{"formula": "the gas-phase dissociative ionization e⁻ + MgCp(vinyl) → MgCp + C2H3⁺ + 2 e⁻", "xc": "CCSD(T)//ωB97X-D3(BJ)", "remark": "not checked against measurements", "thermochemical threshold energy at 0 K [eV]": 11.74}
{"formula": "gas-phase dissociative ionization e⁻ + YPhCl2 → YPhCl⁺ + Cl + 2 e⁻", "xc": "CCSD(T)//ωB97X-D3(BJ)", "remark": "not checked against measurements", "thermochemical threshold energy at 0 K [eV]": 11.21}
{"formula": "the gas-phase ion-pair formation e⁻ + GeEtCl3 → GeEtCl2⁺ + Cl⁻ + e⁻", "xc": "CCSD(T)//ωB97X-D3(BJ)", "remark": "not checked against measurements", "thermochemical threshold energy at 0 K [eV]": 8.06}
{"formula": "gas-phase dissociative ionization e⁻ + Si(CH2SiMe3)Cl3 → Si(CH2SiMe3)Cl2 + Cl⁺ + 2 e⁻", "xc": "CCSD(T)//ωB97X-D3(BJ)", "remark": "not checked against measurements", "thermochemical threshold energy at 0 K [eV]": 17.68}